First-principles data

r2SCAN meta-GGA run on ScNiP [P-62m] finished: bulk modulus = 151 GPa
r2SCAN meta-GGA run on MgMn2As2 [P-4m2] finished: theoretical band gap = 0.72 eV
PBEsol+DMFT at 600 K run on BiCoO(AsO4) [P-1] finished: magnetic ions' share of the states at the poorer edge of that gap = 7 %
r2SCAN meta-GGA run on NaRhAs [P4/nmm] finished: volume = 18.9 Å³/atom